Calculated properties

A substitutional Ti impurity at the Ni site (Ti_{Ni}) in BaNiO3 (P63mc) (1/6 substitution) was studied in HSE06, where its calculated widest gap near the Fermi level equals 3.137 eV and its calculated gap between filled and empty levels equals 3.137 eV.

Pt2AuSn6 (P-31m) was studied in PBEsol, where its lowest optical phonon at the zone centre (negative if imaginary) equals 49.26 cm⁻¹.

the (11-20) PdNi6 surface (R-3m) (3.8 Å slab) was studied in r2SCAN, where its density of states within about 0.2 eV of the Fermi level equals 1.098 states/eV per atom, its spin polarisation near the Fermi level equals -73.35 % and its largest spin moment on one atom equals 0.963 μB.

A sheet of Pd2Te2SeS (P3m1) (2 layers) was studied in HSE06+D3(BJ) (remark: doubtful), where its work function equals 6.23 eV.

Within r2SCAN+D4, the (010) Ag2SiSeTe2 surface (Cmc21) (11.1 Å slab) (remark: doubtful: it includes the strain energy of another functional's geometry) is found to have a surface energy of 0.28 J/m2.

MgHg2Se3 (Imm2) was studied in PBEsol, where its lowest optical phonon at the zone centre (negative if imaginary) equals 24.23 cm⁻¹.

A substitutional Cu impurity at the Sn site (Cu_{Sn}) in ilmenite ZnSnO3 (1/8 substitution) was studied in PBEsol+DMFT, where its largest lasting moment of a d shell in the paramagnet equals 0.452 μB and its largest instantaneous moment of a d shell equals 0.975 μB.

Within MACE-MPA-0 (machine-learned potential), BaIrPdO6 (P312) is found to have an energy of formation of -1.28 eV/atom.